DFT-r2SCAN predicts that orthorhombic Mg2AgAl (space group Pmmm) has a resistivity × MFP, worst axis of 11.2 ×10⁻¹⁶ Ω m².